compound; space group; case; method; remark; result
Y2SbO2; I4/mmm; (105) slab; DFT-r2SCAN; -; surface energy σ 0.94 J m⁻²
silver(III) oxide; Fdd2; -; the RPA on the rivals' mixture (on r2SCAN's orbitals); -; E_RPA(compound) − E_RPA(competing phases) 113 meV per atom
ScNi2CuTe8; P-3m1; -; r2SCAN+rVV10; -; bulk modulus B_0 53 GPa
Al4Ni3Mn; P4/mmm; -; DFT-r2SCAN; the magnetic order is undecided; magnetization M 0.00 Bohr magnetons per atom
Zn4GeTe5; Imm2; -; a fit to the RPA's screening (on r2SCAN's bands); -; inverse range of the dielectric screening 1.15 Å⁻¹
Nb7Ni3O20; Amm2; -; DFT-r2SCAN; -; formation energy per atom -2.55 eV/atom
RhPO4; Imma; -; DFT-r2SCAN; -; "modulus of rigidity 73 GPa; modulus of elasticity 183 GPa"
Ga2Ta3C2; P6_3/mmc; -; DFT-r2SCAN; -; bulk modulus B_0 196 GPa
vacancy-ordered double perovskite K2TiCl6; Fm-3m; -; r2SCAN+rVV10; -; magnetization M 0.00 Bohr magnetons per atom
CaGdO2; R-3m; neutral O vacancy; DFT-r2SCAN; -; change in net spin moment caused by a single vacancy 0.49 μ_B
LiOH·H2O; Ama2; -; DFT-HSE06; -; theoretical VBM–CBM gap 6.70 eV
HfHgO3; P2_1/m; -; DFT-HSE06; -; average volume per atom 15.6 Å3/atom